crystal & case & method & remark & mean internuclear distance r of the bonds taking part in the stretch [Å] \\
\hline
amorphous SiO2 with 4.1 OH per nm² & band of the antisymmetric Si-O stretch of O bonded to Mo and Si (one mode per cell) at the reacting site after the step O-H* + (O)2MoCl3* → (O)3MoCl2* + HCl (earlier: MoCl5 binds at O-H and loses Cl as HCl, then the grafted group loses Cl as HCl to another O-H), 1.5 nm² cell & PBEsol & one small patch, and a learned potential made the glass; the product may have lower forms & 1.680 \\